NaLaHf₂O₆ (P4/mmm, #123), external pressure of 3 GPa
functional: DFT-PBE
lattice constant a: 4.058 angstrom
c: 8.249 angstrom
density ρ: 7.518 g/cm3
average distance from each atom to its closest neighbor: 2.196 angstrom
shortest Hf–X distance (X in the first shell): 2.025 angstrom
largest Hf–ligand distance in the first coordination shell: 2.099 angstrom